DFT results

aqueous [CdCl(H2O)5]⁺, octahedral, singlet | B3LYP-D4/C-PCM with no outer waters | bond length from Cd to Cl 2.485 Å | shortest bond length from Cd to water 2.375 Å | longest bond length from Cd to water 2.391 Å